Tl2SeCl4Br2 (space group I4/mmm, No. 139), +3% biaxial (001) strain at constant perpendicular cell length | TM | directionally averaged hole effective mass (harmonic mean): 2.091 m₀
Ge2H4O2SSe (space group Pc) | GAM | directionally averaged hole effective mass (harmonic mean): 1.151 m₀
C38H22 (space group P21/c), at 2 GPa | r²SCAN+D3(BJ) (remark: doubtful: two programs disagree under rVV10) | directionally averaged hole effective mass (harmonic mean): 2.360 m₀
La6MoO12 (space group R-3) | r2SCAN (remark: doubtful) | directionally averaged hole effective mass (harmonic mean): 2.806 m₀
C9H4ClN3S2 (space group P2_1/c, No. 14) | rVV10 | directionally averaged hole effective mass (harmonic mean): 2.835 m₀ | Hill-averaged shear modulus G_H: 4.30 GPa | E_VRH: 11.72 GPa | Poisson's ratio (Voigt–Reuss–Hill average): 0.363
AlBN2 (space group Pmma) | r²SCAN+rVV10 (remark: doubtful) | directionally averaged hole effective mass (harmonic mean): 1.814 m₀
PbNi2Cl6 (space group P-31m, No. 162) | r2SCAN | directionally averaged hole effective mass (harmonic mean): 0.862 m₀ | maximum atom-resolved spin moment: 1.583 μB
hexagonal barium fluoride | LDA | directionally averaged hole effective mass (harmonic mean): 2.082 m₀
BaSrHfS4 (space group Cmmm, No. 65), biaxial ε_∥ = -0.5%, (001) plane | HSE06 (remark: doubtful) | directionally averaged hole effective mass (harmonic mean): 0.812 m₀
H4SnNI3 (space group R3, No. 146) | LAK | directionally averaged hole effective mass (harmonic mean): 0.616 m₀
C6H22Br4N2Sn (space group P-1, No. 2), under 3 GPa pressure | r²SCAN+D3(BJ) | directionally averaged hole effective mass (harmonic mean): 2.286 m₀
Cu2Bi2O2SSe (space group P4mm, No. 99) | r²SCAN+D3(BJ) | directionally averaged hole effective mass (harmonic mean): 0.651 m₀
K2HgSiTe4 (space group I-42m, No. 121), [001] axis strained uniaxially by +0.75% | MVS (remark: doubtful) | directionally averaged hole effective mass (harmonic mean): 0.784 m₀
In2GaAlO6 (space group Cm, No. 8), biaxial ε_∥ = +1%, (010) plane | mBJ (remark: doubtful) | directionally averaged hole effective mass (harmonic mean): 3.791 m₀
Ruddlesden–Popper Sr3Ti2O7 (space group I4/mmm, No. 139) | r2SCAN | directionally averaged hole effective mass (harmonic mean): 1.402 m₀
C2H8ZnN2O4Te2 (space group P2_1/c, No. 14), under 8 GPa pressure | N12 (remark: doubtful) | directionally averaged hole effective mass (harmonic mean): 0.831 m₀